Simulation summary

We ran LDA on Sb$_{\mathrm{Sn}}$ in SnSi$_5$Ge$_6$ (space group C2, #5) (substitution level 1/4) (remark: doubtful: it includes the strain energy of another functional's geometry) and found that its substitution energy E$_{sub}$ is 0.68 eV.

When Se$_{\mathrm{As}}$ in pyrite-type silicon diarsenide (space group Pa$\bar{3}$, #205) (substitution level 1/16) is calculated with GGA-PBEsol, the substitution energy E$_{sub}$ is -0.13 eV.

When a neutral Ti vacancy (site 2 of 2) in Hf2Ti3CN4 (space group R-3m) (40-atom cell) is calculated with r2SCAN+SOC, the density of states N(E) averaged over approximately E$_F$ ± 0.4 eV is 0.347 states/eV per atom.

When Ge$_5$C$_7$ (space group Cm, #8) is calculated with GGA-PBEsol, the atomic volume is 12.2 Å³ per atom.

As measured, bulk CuGaS2 (chalcopyrite, I-42d) has a band gap of 2.5 eV. We ran GGA-PBE on copper gallium sulfide(11$\bar{2}$0) surface (space group P3m1, #156) (slab thickness = 3.8 Å) and found that its calculated bandgap energy is 1.84 eV.

When a (110)-oriented surface of LiNO₂ (space group Imm2) (13.9 Å thick film) is calculated with GGA-PBE, the calculated min. direct gap is 2.067 eV.

We ran r²SCAN on neutral W$_{\mathrm{Nb}}$ in W$_4$Nb (space group I4/mmm, #139) (supercell of 25 atoms) and found that its density of states N(E) averaged over approximately E$_F$ ± 0.4 eV is 0.380 states/eV per atom.

We ran GGA-PBEsol on N substituting for O in Sr2Cu3O4Br2 (space group I4/mmm) (12.5% N) and found that its lattice parameter a is 5.435 angstrom, its cell length c is 13.38 angstrom, its mean dopant–neighbour distance over the 3 closest atoms is 1.852 angstrom and its volumetric strain based on volume per atom is 0.280 %.

We ran MACE-MPA-0 (machine-learned potential) on ordered InP$_{0.5}$Sb$_{0.5}$(11$\bar{2}$0) surface (space group P3m1, #156) (slab thickness = 6.5 Å) and found that its specific surface energy is 0.35 J/m2.

We ran GGA-PBEsol on Rb4MoSe4 (space group P-43m) and found that its largest local spin magnetic moment μ$_{spin}$ is 1.383 μ_B.

We ran HSE06@PBE on an ultrathin sheet of Sn$_4$TeS$_3$Se$_4$ (space group P3m1, #156) (2-layer) and found that its E$_{vac}$ − E$_{VBM}$ is 6.33 eV.

We ran rev-vdW-DF2 on neutral Te$_{\mathrm{Se}}$ (next to 3 Mo) in MoWSe$_2$Te$_2$ (space group P3m1, #156) (24-atom supercell, elemental reference states) (remark: doubtful: it includes the strain energy of another functional's geometry) and found that its formation energy E$_f$ is 0.89 eV.